DFT results

At the r2SCAN level, HfZrVN3 (P3m1) (biaxially strained by -2.4% in the (0001) plane) (remark: doubtful) shows a density of states within about 0.2 eV of the Fermi energy of 0.460 states/eV per atom, an elastic strain energy of 17.44 meV/atom and an average in-plane stress (tensile positive) of -11.18 GPa.
At the PBEsol level, PdCoSi4 (P4/mmm) (+2.25% biaxial strain in the (001) plane, other dimensions held) shows a density of states within about 0.2 eV of the Fermi energy of 0.233 states/eV per atom, an elastic strain energy of 14.15 meV/atom and an average in-plane stress (tensile positive) of 6.750 GPa.
At the LDA level, Co2SSe (P4mm) (on the lattice of Fe2SSe) shows a density of states within about 0.2 eV of the Fermi energy of 1.150 states/eV per atom, a mean carrier speed at the Fermi energy of 2.254 10⁵ m/s, a spin polarisation in the vicinity of the Fermi level of 15.20 % and a highest spin magnetic moment among all atomic sites of 0.148 μ_B.
At the PBE+D3(BJ) level, AuScO2 (P4mm) shows a density of states within about 0.2 eV of the Fermi energy of 0.378 states/eV per atom and a mean carrier speed at the Fermi energy of 2.189 10⁵ m/s.
According to rSCAN, PdAl2 (Fm-3m) has a density of states within about 0.2 eV of the Fermi energy of 0.367 states/eV per atom and a mean carrier speed at the Fermi energy of 11.06 10⁵ m/s.
According to vdW-DF-cx, FePtPdNi (R3m) has a density of states within about 0.2 eV of the Fermi energy of 0.986 states/eV per atom, a mean carrier speed at the Fermi energy of 3.470 10⁵ m/s, a spin polarisation in the vicinity of the Fermi level of -47.18 % and a highest spin magnetic moment among all atomic sites of 2.807 μ_B.
At the PBE+D3(BJ) level, HfTaSe4 (P2/m) shows a density of states within about 0.2 eV of the Fermi energy of 0.344 states/eV per atom, a shear modulus (VRH average) of 32.66 GPa and a VRH Young's modulus of 77.94 GPa.
According to PBEsol, Sr2CuSbO6 (Fm-3m) has a density of states within about 0.2 eV of the Fermi energy of 0.333 states/eV per atom, a spin polarisation in the vicinity of the Fermi level of 10.52 % and a highest spin magnetic moment among all atomic sites of 0.103 μ_B.